DFT results

1. low-density amorphous structure of InGaZnO4 at 5.53 grams per cubic centimetre, O atom (bonded to 1 In, 1 Ga and 2 Zn at 1.83 to 2.30 Å), defect-free, quenched sample 6: r2SCAN meta-GGA (remark: such values missed their lab check; a learned potential made the glass) C_Q(¹⁷O) -3.70 MHz, asymmetry parameter η of the electric field gradient tensor 0.35